Calculated properties

r²SCAN+rVV10 run on Cs2LiSbBr6 (space group Fm-3m) finished: highest NQR transition frequency for Br = 95.2 MHz
r²SCAN+rVV10 shifted to the HSE06 gap run on Rb3Mg2US6 (space group C2/m) finished: photon energy at which the direct absorption coefficient reaches 1 μm⁻¹ = 3.59 eV, computed absorption edge offset above Eg = 0.79 eV, photon energy at which the direct absorption coefficient reaches 10 μm⁻¹ = 3.88 eV, direct absorption coefficient at 589 nm = 0.00 per μm, ideal PCE at 0.5 μm absorber thickness (direct transitions only) = 1.6 %